Calculations on MnCrOF2 (space group Ibca) with r²SCAN+U yield a density of 4.27 g/cm³ and an energy above competing phases of 139 meV/atom.
Calculations on TiIr₃O₈ (space group Immm, orthorhombic) with r2SCAN yield a bulk modulus of 281 GPa.
Calculations on SrLaCuN₂ (space group I4mm, tetragonal) with PET-MAD, harmonic, on a structure that the potential relaxed and DFT didn't yield a lowest optical phonon at Γ (negative if imaginary) by a learned potential of 103 cm⁻¹, a highest phonon at Γ without the LO shift by a learned potential of 622 cm⁻¹, a lowest phonon among the waves that double the cell (negative if imaginary) by a learned potential of 42 cm⁻¹, a most imaginary phonon (negative, or 0 if there is none) by a learned potential of 0 cm⁻¹, a top of the phonon spectrum by a learned potential of 648 cm⁻¹ and a mean phonon frequency by a learned potential of 238 cm⁻¹.
With PBEsol+DMFT at 600 K with a fixed double counting, paramagnetic, we obtain for Co₁₃Ni₁₀B₆ (space group Fm3̄m, cubic) (double counting: fixed, bands: pbesol, kelvin: 600) a paramagnet's gap by DMFT of 0.0 eV, a mass enhancement by DMFT of 1.87, an electronic heat capacity coefficient γ by DMFT, per formula unit of 160.9 mJ/(mol K²), a paramagnet's largest lasting local moment along one axis by DMFT of 0.59 μB and a largest instantaneous local moment along one axis by DMFT of 1.58 μB.
With r2SCAN, we obtain for CoGa₂ (space group P4/mmm, tetragonal) a largest atomic moment of 0.07 μB, a magnetisation of 0.02 T and a size of the spin polarisation at Fermi level of 4 %.
Calculations on Ti₂RuO₆ (space group Pmn2₁, orthorhombic) with r²SCANh yield an energy of formation of -2.62 eV/atom.
With r2SCAN, we obtain for AgNbO4 (space group P21/m) a density of 5.80 g/cm³, an energy above competing phases of 36 meV/atom and a cohesive energy of 5.16 eV/atom.
With r2SCAN, we obtain for Co₂Ni₆Cu₂H₅ (space group P3̄m1, trigonal) a density of 8.47 g/cm³, a cohesive energy of 3.76 eV/atom and a states at Fermi level of 0.49 per eV per atom.
Calculations on Ni₂GeTe₅ (space group R3m, rhombohedral) with r²SCAN+rVV10 yield an energy of formation of -0.18 eV/atom.
Calculations on ScTi3O6 (space group P1) with r²SCAN+U yield a net moment of 0.00 μB/atom.
Calculations on TiGeMoO₆ (space group Pc, monoclinic) with r²SCAN+U yield a volume of 10.4 Å³/atom.
With r2SCAN, we obtain for Nb₃Fe₁₀Ga₇ (space group Immm, orthorhombic) an energy of formation of -0.08 eV/atom.
With r²SCAN+U+rVV10, we obtain for PtTiSF₆ (space group P1̄, triclinic) an energy of formation of -2.52 eV/atom.
Calculations on Ru₂Cu₃ (space group P3̄m1, trigonal) with r2SCAN yield a density of 10.41 g/cm³, an energy above competing phases of 46 meV/atom, a cohesive energy of 4.81 eV/atom and a states at Fermi level of 0.48 per eV per atom.
Calculations on Ho₂Rh₃Ge₅(101) (space group Ibam, orthorhombic) with r2SCAN yield a surface energy of 1.08 J/m2.
Calculations on RaRhCuH₆ (space group P1, triclinic) with r2SCAN yield a calculated band gap of 0.66 eV.
With r2SCAN, we obtain for V₃Fe₃Sn₄ (space group P1̄, triclinic) a largest atomic moment of 2.75 μB, a magnetisation of 0.00 T and a size of the spin polarisation at Fermi level of 0.00 %.
With r2SCAN, we obtain for ordered Zr₀.₇₅Ti₀.₂₅B₂ (space group Fmmm, orthorhombic) an energy of formation of -1.04 eV/atom.
With r²SCAN+rVV10, we obtain for Ca2RuO5 (space group P21/c) a net moment of 0.25 μB/atom.
Calculations on Mg₂Bi (space group P3̄m1, trigonal) with r2SCAN yield a density of 4.49 g/cm³, a cohesive energy of 2.06 eV/atom and a states at Fermi level of 0.015 per eV per atom.
With r2SCAN, we obtain for Cr3Zn2N (space group P4132) (remark: the magnetic order is undecided) a net moment of 0.50 μB/atom.
With r²SCAN+rVV10, we obtain for TiRuS₃ (space group P1̄, triclinic) a volume of 16.8 Å³/atom.
With r2SCAN, we obtain for Nb₈Si (space group P4/mmm, tetragonal) an energy of formation of -0.21 eV/atom.
With r²SCAN+rVV10, we obtain for ScTi₃Sb₄ (space group R3̄m, rhombohedral) a density of 6.20 g/cm³, an energy above competing phases of 83 meV/atom, a cohesive energy of 4.40 eV/atom and a states at Fermi level of 0.58 per eV per atom.